crystal & space group & case & theory & remark & result \\
\hline
C18H10Cl2N2 & P21/c & - & HSE06+D3 & doubtful & mean electron effective mass 3.26 m_e \\
tetragonal MgCo2B2 & No. 139 & - & LDA & - & volume 9.3 Å³/atom \\
monoclinic Na6Si2O7 & No. 13 & - & PBEsol & - & calculated band gap 3.24 eV \\
monoclinic C6H18F2N2Pd & No. 12 & - & rVV10 & doubtful & mean electron effective mass 2.00 m_e \\
BaBi2S6 & P-31m & - & MACE-MPA-0 (machine-learned potential) & - & lowest optical phonon at the zone centre (negative if imaginary) -54.79 cm⁻¹ \\
NiCuAl4 & P3m1 & - & EAM (force field) & doubtful: it relaxed to a cell whose proportions differ from the given one's by over 8% & elastic constant C44 30.70 GPa; Poisson's ratio (Hill average) 0.332; longitudinal speed of sound in a polycrystal 5.538 km/s; transverse speed of sound in a polycrystal 2.777 km/s; elastic Debye temperature 375.7 K \\
orthorhombic MgLi5Mn3Ni3 & No. 44 & - & r2SCAN & - & net magnetic moment 1.09 μB/atom \\
GaAlP2 & P3m1 & +1% biaxial strain in the (0001) plane & GFN1-xTB (tight binding) & - & volume 22.3 Å³/atom \\
tetragonal FePt4Ni4 & No. 139 & - & MACE-MPA-0 (machine-learned potential) & - & formation energy -0.14 eV/atom \\
rhombohedral CuVF6 & No. 148 & - & PBEsol & - & shear modulus (Hill average) 21.32 GPa; Young's modulus (Hill average) 50.78 GPa; elastic constant C11 47.03 GPa; elastic constant C12 1.94 GPa; elastic constant C13 24.26 GPa \\
InB3P3As & Cm & at 6 GPa & r2SCAN & - & lattice constant a 12.82 Å; lattice constant b 3.384 Å; lattice constant c 6.023 Å; density 4.455 g/cm³; mean distance to the nearest neighbour 2.042 Å; shortest distance from B to its first shell of neighbours 1.934 Å \\
tetragonal CdHgBeTe3 & No. 107 & at 1 GPa & BEEF-vdW & - & density of states within about 0.2 eV of the Fermi level 0.454 states/eV per atom \\